First-principles data

When CaLu2C6 (space group C2/m) (no spin) is calculated with DFT-r2SCAN, the calculated band-gap energy is 0.0 eV. When orthorhombic SnI₂ (space group Pnma, orthorhombic) is calculated with DFT-HSE06, the calculated band-gap energy is 2.6 eV. Measurements on SnI2 (C2/m) find a band gap of 2.4 eV. We ran r²SCAN+rVV10 on K2BeGeSe4 (space group I-42m) and found that its calculated band-gap energy is 2.1 eV. We ran DFT-r2SCAN on tetragonal Ni₄PtGaP (space group P4/mmm, tetragonal) and found that its calculated band-gap energy is 0.0 eV. We ran GW (G₀W₀@r²SCAN) on NaAuTe (space group Pnma) (start: r²SCAN) and found that its calculated band-gap energy is 2.4 eV. We ran r²SCAN+D4 on orthorhombic YTeBr (space group Pmmn, orthorhombic) and found that its calculated band-gap energy is 1.7 eV. When cubic KPt₂ (space group Fd3̄m, cubic) is calculated with DFT-r2SCAN, the calculated band-gap energy is 0.0 eV. When tetragonal CaRe₂O₈ (space group P4/nnc, tetragonal) is calculated with DFT-HSE06, the calculated band-gap energy is 5.6 eV. We ran DFT-HSE06 on orthorhombic KMn₂SbSe (space group Cmcm, orthorhombic) and found that its calculated band-gap energy is 2.0 eV. When DyCl3 (space group Cmcm) is calculated with DFT-HSE06 (remark: 4f levels left out), the calculated band-gap energy is 4.8 eV. We ran DFT-HSE06 on CsNaV2O6 (space group C2/c) and found that its calculated band-gap energy is 4.8 eV. We ran DD-r²SCANH with spin-orbit coupling on CsNbO2F2 (space group P4/mmm) and found that its calculated band-gap energy is 3.8 eV.